formula & symmetry & case & functional & electronic density of states near the Fermi level (within about 0.2 eV) [states/eV per atom] \\
\hline
tetragonal Ga$_{2}$Fe$_{3}$Nb$_{3}$C$_{2}$ & P$\bar{4}$m2 & constrained to the Cr$_{3}$Fe$_{3}$Ga$_{2}$C$_{2}$ lattice & PBE & 0.728 \\
Li4Mg2PbSn & R-3m & - & PBE & 0.230 \\